DFT results

Within PBEsol, Co2AgCu3 in P4/mmm (on the lattice of Pt2AgCu3) is found to have a net magnetization of 0.56 μ_B/atom.